tetragonal CoRhBaP2 (space group I-4m2) by PBEsol+DMFT => theoretical band gap 0.00 eV
orthorhombic Ca4NSbTe (space group Cmcm) by PBEsol => theoretical band gap 0.59 eV